| Formula | Space group | Functional | Result |
|---|---|---|---|
| tetragonal Ga2Au5Ba2 | P4/mmm, #123 | r²SCAN | average volume of barium atoms by Bader partitioning 24.8 Å³; average volume of gold atoms by Bader partitioning 27.2 Å³; average volume of gallium atoms by Bader partitioning 17.4 Å³ |
| triclinic P2TeO7 | P-1, #2 | r²SCAN | shear modulus 25.4 GPa; elastic modulus 59.2 GPa; Poisson's coefficient ν 0.17; crystallographic density Dx 3.69 g/cm^3; incompressibility K 21.7 GPa; universal elastic anisotropy index 2.4 |
| monoclinic NbAmCa2O6 | Pc, #7 | r²SCAN | site-projected magnetic moment of Am 5.32 μB |
| triclinic Co7Li9O16 | P-1, #2 | r2SCAN+U | volume per atom 8 Å³ per atom |